Simulation summary

crystal	space group	theory	reflectance (450 nm) [%]	reflectance (550 nm) [%]	reflectance (633 nm) [%]	reflectance (650 nm) [%]
HfZr2Ru3	P4/mmm, tetragonal	r²SCAN	48	49	53	54
Mn3Co	Cmcm	r²SCAN	59	54	54	54
TiMnIrZn	F-43m, cubic	r²SCAN	49	45	45	47
Rh3Ir	Cmmm	r²SCAN	77	82	81	81
ScPt2Sn	Cmcm, orthorhombic	r²SCAN	43	50	48	49
PdCuAg2	Pmma, orthorhombic	r²SCAN	56	62	64	65
LaRu3Ga2	P6/mmm, hexagonal	r²SCAN	51	55	61	62
Pd2ZnAl4	P4/mmm	r²SCAN	59	53	48	48
Nb5CuSn3	P6_3/mcm, hexagonal	r²SCAN	46	51	53	53
La4ZnSe3	I4/mmm, tetragonal	r2SCAN+rVV10	19	36	45	46
tellurium (Te)	R-3m, rhombohedral	r2SCAN+rVV10	97	97	98	98
PdAuBi	I4mm, tetragonal	r²SCAN	61	57	55	55